Calculated properties

single Re atom on freestanding monolayer h-BN with one N vacancy by r2SCAN+rVV10 (remark: this method missed its lab check; a second code binds it more weakly) → adsorption energy at the most stable site, relative to the isolated atom (positive = bound) 5.55 eV, transition-state energy relative to the isolated atom, for passage through the sheet -1.82 eV
one Ni atom on free-standing monolayer 1H-WS2 with a vacancy of one W and three of its S neighbours (cut from the upper face) by HSE06+rVV10 on r2SCAN+rVV10 geometries (remark: the same calculation in r2SCAN+rVV10 missed its lab check) → adsorption energy at the most stable site, relative to the isolated atom (positive = bound) 4.45 eV, transition-state energy relative to the isolated atom, for passage through the sheet -4.31 eV, energy relative to an adatom on the pristine sheet at its deepest site -2.37 eV, saddle-point energy for permeation through the sheet, relative to an adatom on the pristine sheet -2.23 eV
one Ru atom on free-standing pristine monolayer 1H-MoSe2 by HSE06+rVV10 on r2SCAN+rVV10 geometries (remark: the same calculation in r2SCAN+rVV10 missed its lab check; a lower state that displaces an atom of the sheet isn't counted) → adsorption energy at the most stable site, relative to the isolated atom (positive = bound) 2.18 eV
Al in Fm-3m, No. 225, substitutional-interstitial Si-N pair (Si on the Al site), supercell with 108 lattice sites by r²SCAN (remark: not checked against measurements) → binding energy of the lowest-energy configuration found (positive = attractive) 0.068 eV
one Pb atom on free-standing graphene with a Stone-Wales defect by rev-vdW-DF2 on r2SCAN+rVV10 geometries (remark: the same calculation in r2SCAN+rVV10 missed its lab check) → adsorption energy at the most stable site, relative to the isolated atom (positive = bound) 1.22 eV, transition-state energy relative to the isolated atom, for passage through the sheet 7.16 eV, energy relative to an adatom on the pristine sheet at its deepest site -0.75 eV, saddle-point energy for permeation through the sheet, relative to an adatom on the pristine sheet 7.63 eV
one yttrium atom on an unsupported 1T-SnS2 monolayer with two sulfur vacancies, one on each side, at the closest possible distance by rev-vdW-DF2 on r2SCAN+rVV10 geometries (remark: the same calculation in r2SCAN+rVV10 missed its lab check) → adsorption energy at the most stable site, relative to the isolated atom (positive = bound) 7.77 eV, transition-state energy relative to the isolated atom, for passage through the sheet -5.15 eV, energy relative to an adatom on the pristine sheet at its deepest site -1.75 eV, saddle-point energy for permeation through the sheet, relative to an adatom on the pristine sheet 0.87 eV
Fe adatom on a free-standing h-BN monolayer with a 21.8° 5-7 grain boundary with B-B bonds by r2SCAN+rVV10 (remark: this method missed its lab check) → adsorption energy at the most stable site, relative to the isolated atom (positive = bound) 1.20 eV, transition-state energy relative to the isolated atom, for passage through the sheet 0.63 eV, energy at the most stable site relative to bulk Fe 3.69 eV, formation energy of the pass-through transition state, referenced to bulk Fe 5.52 eV, energy relative to an adatom on the pristine sheet at its deepest site -0.80 eV, saddle-point energy for permeation through the sheet, relative to an adatom on the pristine sheet 1.03 eV
single Na atom on freestanding monolayer 1H-MoS2 with a V_Mo defect by rev-vdW-DF2 on r2SCAN+rVV10 geometries (remark: the same calculation in r2SCAN+rVV10 missed its lab check) → adsorption energy at the most stable site, relative to the isolated atom (positive = bound) 2.84 eV, transition-state energy relative to the isolated atom, for passage through the sheet -1.82 eV, energy relative to an adatom on the pristine sheet at its deepest site -1.65 eV, saddle-point energy for permeation through the sheet, relative to an adatom on the pristine sheet -0.64 eV
single ruthenium adatom on suspended monolayer PtS2 (1T polytype) without defects by HSE06+rVV10 on r2SCAN+rVV10 geometries (remark: the same calculation in r2SCAN+rVV10 missed its lab check; may not be converged) → adsorption energy at the most stable site, relative to the isolated atom (positive = bound) 3.03 eV, transition-state energy relative to the isolated atom, for passage through the sheet -1.01 eV
Re adatom on porous free-standing graphene lacking one six-atom ring, with 6 in-plane O atoms taking the place of the rim atoms by RPBE on r2SCAN+rVV10 geometries (remark: the same calculation in r2SCAN+rVV10 missed its lab check; a second code binds it more weakly; a lower state that displaces an atom of the sheet isn't counted) → adsorption energy at the most stable site, relative to the isolated atom (positive = bound) 1.30 eV
single Ru atom on freestanding 1H-phase NbS2 monolayer with two S vacancies on opposite faces at nearest sites by RPBE on rev-vdW-DF2 geometries (remark: the same calculation in r2SCAN+rVV10 missed its lab check) → adsorption energy at the most stable site, relative to the isolated atom (positive = bound) 5.80 eV, transition-state energy relative to the isolated atom, for passage through the sheet -3.69 eV, energy relative to an adatom on the pristine sheet at its deepest site -1.51 eV, saddle-point energy for permeation through the sheet, relative to an adatom on the pristine sheet 0.60 eV
one Ag atom on free-standing monolayer 1T-SnS2 with one S vacancy in the upper face by RPBE on r2SCAN+rVV10 geometries (remark: the same calculation in r2SCAN+rVV10 missed its lab check) → adsorption energy at the most stable site, relative to the isolated atom (positive = bound) 1.26 eV, transition-state energy relative to the isolated atom, for passage through the sheet 0.21 eV, energy relative to an adatom on the pristine sheet at its deepest site -0.35 eV, saddle-point energy for permeation through the sheet, relative to an adatom on the pristine sheet 1.12 eV